With r2SCAN meta-GGA, we obtain for VTa3Si4 (Pmmm) an energy of formation of -0.24 eV per atom.

Calculations on MgZn₂O₃ (P3̄m1) with DFT-LDA (remark: doubtful: it includes the strain energy of another functional's geometry) yield an energy of formation of -2.07 eV per atom.

With rev-vdW-DF2, we obtain for ordered W₀.₇₅Mo₀.₂₅Se₁.₂₅Te₀.₇₅ (P3m1) an energy of formation of -0.38 eV per atom.

Calculations on Au₂Se₃ (Fdd2) with r2SCAN meta-GGA (remark: doubtful) yield an energy of formation of -0.03 eV per atom.

Calculations on PdAg2Sn (Fm-3m) with PET-OMat-S (machine-learned potential) yield an energy of formation of -0.10 eV per atom.

Calculations on HfSnI₈ (P2) with DFT-LDA yield an energy of formation of -0.98 eV per atom.

Calculations on TaNbC (P2₁/m) with DFT (PBE) yield an energy of formation of -0.60 eV per atom.

Calculations on Co₆PtNi (P6̄m2) with PET-OMat-S (machine-learned potential) yield an energy of formation of -0.04 eV per atom.

Calculations on Pt₃Zn₃SnSb (Pmm2) with DFT (PBE) yield an energy of formation of -0.23 eV per atom.

Calculations on Cs2Ge2Cl3I3 (P-4m2) with PET-OMAD-S (machine-learned potential) yield an energy of formation of -1.14 eV per atom.

Calculations on KNbS3 (R3m) with r2SCAN meta-GGA yield an energy of formation of -1.21 eV per atom.

With PET-MAD-S 1.6 (machine-learned potential), we obtain for In₄AlBN₆ (P3m1) an energy of formation of -0.21 eV per atom.

With PET-OMat-S (machine-learned potential), we obtain for LaSi2 (I4/mmm) an energy of formation of -0.24 eV per atom. In experiments on LaSi2 (I41/amd), the formation enthalpy is -183 kJ/mol (298 K).

With PET-MAD-S 1.6 (machine-learned potential), we obtain for 24R-SiC an energy of formation of -0.34 eV per atom. Experiment gives SiC (β, cubic, F-43m) a formation enthalpy of -65.3 kJ/mol (298 K).

Calculations on Fe2Co3Pt (Cmmm) with SCAN (remark: doubtful: it includes the strain energy of another functional's geometry) yield an energy of formation of -0.22 eV per atom.

Calculations on ordered Ge₀.₅Sn₀.₅O₂ (Cmmm) with SevenNet-l3i5+D3(BJ) (machine-learned potential) yield an energy of formation of -1.69 eV per atom.

With DFT (PBE), we obtain for ordered MgCl₁.₅Br₀.₅ (P6̄m2) an energy of formation of -1.62 eV per atom.

With PBE+U, we obtain for FeVO₃F (Cmc2₁) an energy of formation of -2.26 eV per atom.

With SCAN, we obtain for ordered Ta₀.₅Nb₀.₅Sb (Cc) (remark: doubtful: it includes the strain energy of another functional's geometry) an energy of formation of -0.08 eV per atom.

With DFT (PBE), we obtain for ordered BaTi₀.₅Hf₀.₅O₃ (Fm3̄m) an energy of formation of -3.20 eV per atom.

With revTPSS, we obtain for ordered Ta₀.₅Nb₀.₅N (P3m1) (remark: doubtful: it includes the strain energy of another functional's geometry) an energy of formation of -0.72 eV per atom.

With TPSS, we obtain for Ag₂NiSn (Pmmn) (remark: doubtful: it includes the strain energy of another functional's geometry) an energy of formation of 0.00 eV per atom.

With DFT-LDA, we obtain for LiBiO₃ (C2/c) (remark: doubtful: it includes the strain energy of another functional's geometry) an energy of formation of -1.47 eV per atom.

Calculations on YLuScAlO₆ (R3) with DFT (PBEsol) yield an energy of formation of -3.41 eV per atom.